Computed values

r2SCAN+rVV10 predicts that the Cd₂GeTe₄ (221) surface (space group P4̄2m, tetragonal) (remark: may be polar) has a specific surface energy of 0.5 J/m2.
r2SCAN meta-GGA predicts that Co₁₀Ge₃Si₇ (space group Pmc2₁, orthorhombic) has a bulk elastic modulus of 180 GPa.
HSE06+D3 gives Tl₂WOS₃ (space group Pnma, orthorhombic) a calculated band gap E_g of 3.1 eV.
r2SCAN+U gives Sc11V4O25 (space group P1) a V/N of 11 A^3/atom.
the study of adsorption in HSE06+D4 (starting from r2SCAN's structures) predicts that the (011) facet of tin(IV) oxide (SnO₂) (space group P2₁/c, monoclinic) (slab: large) has an OH adsorption energy (HSE06+D4) of 1.32 eV.
r2SCAN meta-GGA gives Ba₄Ta₂S₉ (space group C2/c, monoclinic) a V/N of 28 A^3/atom.
vdW-DF-cx gives BiAsSe₃ (space group P2₁/c, monoclinic) a formation energy of -0.2 eV/atom.
r2SCAN meta-GGA predicts that V4Pt2C3 (space group P-3m1) has a density ρ of 10.70 g/cm3, a formation energy ΔE_cp relative to the most competing phases of 36 meV/atom, an E_coh of 6.45 eV/atom and a DOS at the Fermi level of 0.53 per eV per atom.
r2SCAN meta-GGA predicts that η-Zr₄Ru₂N has a magnetic moment per atom of 0.0 μB/atom.
r2SCAN+rVV10 predicts that Ta₇HgTeSe (space group P4/nmm, tetragonal) has a weighted surface energy γ̄ (Wulff shape) of 0.66 J/m2, an area fraction of the dominant facet family in the Wulff shape of 74 %, a flatness of the equilibrium crystal habit of 5.66, an elongation ratio of the Wulff shape of 1, a sphericity of the Wulff shape of 0.58 and a ΔE_f (5 nm particle) of -0.064 eV/atom.
r2SCAN meta-GGA gives Ca₂₃SnW₇PoO₄₈ (space group P1̄, triclinic) a magnetic moment per atom of 0.0 μB/atom.
r2SCAN, at 300 K with vibrations predicts that CuZn2ScO4 (space group P-3m1) has a mean atomic volume at T = 300 K (r²SCAN, lattice vibrations included) of 12.35 A^3/atom.
r2SCAN meta-GGA predicts that B₂CS (space group I4̄2d, tetragonal) has a modulus of rigidity of 224 GPa and an E-modulus of 502 GPa.
r2SCAN+rVV10 gives the Cs₂NaAs (100) surface (space group Cmcm, orthorhombic) an ionisation energy of 2.0 eV.
r2SCAN+rVV10 gives LiLaGeS3 (space group Pnma) a weighted surface energy γ̄ (Wulff shape) of 0.57 J/m2, an area fraction of the dominant facet family in the Wulff shape of 38 %, a flatness of the equilibrium crystal habit of 1.38, an elongation ratio of the Wulff shape of 1.14, a sphericity of the Wulff shape of 0.91 and a ΔE_f (5 nm particle) of -1.411 eV/atom.
r2SCAN+rVV10 predicts that the (102) surface of LiMg2InTe4 (space group I-42m) has an ionisation energy of 5.7 eV.
r2SCAN+rVV10 predicts that the MgCdSiS₄ (301) surface (space group I4̄, tetragonal) has a specific surface energy of 0.6 J/m2.
DFT-LDA gives La7Nb (space group Fm-3m) a magnetic moment per atom of 0.0 μB/atom.
revTPSS gives La7Mg5Hf3TaO24 (space group P1) a formation energy of -3.3 eV/atom.
HSE06+D3 predicts that B₅As₄P (space group R3m, rhombohedral) has a V/N of 13 A^3/atom.
r2SCAN+rVV10 gives CsTaW₃Te₂S₆ (space group P6̄m2, hexagonal) a formation energy of -0.9 eV/atom.
r2SCAN+U gives Mo₃O₈ (space group C2/m, monoclinic) a calculated band gap E_g of 1.2 eV.
r2SCAN+rVV10 predicts that the Cs₂PdTe₂ (010) surface (space group Immm, orthorhombic) has a specific surface energy of 0.5 J/m2.
r2SCAN, against HSE06's band edges gives interstitial H (Hᵢ) in Sr₃LaAlNb₄SiO₁₄ (space group P2₁, monoclinic) a defect formation energy of the +1 hydrogen interstitial at the valence band edge with respect to gaseous H₂ of 1.54 eV.
r2SCAN meta-GGA predicts that ZrTeF₂ (space group P4/nmm, tetragonal) has a density ρ of 5.82 g/cm3, a formation energy ΔE_cp relative to the most competing phases of 104 meV/atom and an E_coh of 5.25 eV/atom.
r2SCAN meta-GGA predicts that interstitial Cu in Mg6Ti9N16 (space group P2/m) (remark: may include the filling of a band) has a Cu binding energy (one added atom) of -0.17 eV.
r2SCAN+rVV10 predicts that nickel(IV) oxide (NiO₂) (space group Pnma, orthorhombic) has a density ρ of 5.48 g/cm3 and an E_coh of 4.45 eV/atom.
HSE06 hybrid DFT gives Bi₃Ga₅O₁₂ (space group Ia3̄d, cubic) a calculated band gap E_g of 4.4 eV.
r2SCAN+rVV10 predicts that Ac₄AsP₃ (space group Pm3̄m, cubic) has a formation energy of -1.7 eV/atom.
r2SCAN+rVV10 gives Ag₁₂Cd₆Sn₄TaMoTe₁₂Se₁₂ (space group C2, monoclinic) (remark: the magnetic order is undecided) a largest atomic magnetic moment of 1.27 Bohr magnetons, a net magnetization of 0.01 T and a lowest energy among non-FM spin configurations, referenced to FM of -3 meV per magnetic atom.
r2SCAN meta-GGA gives ScNbSi₂O₈ (space group I4̄m2, tetragonal) a magnetic moment per atom of 0.0 μB/atom.
r2SCAN+rVV10 gives Li₂TbYTe₄ (space group P2/m, monoclinic) a bulk elastic modulus of 40 GPa.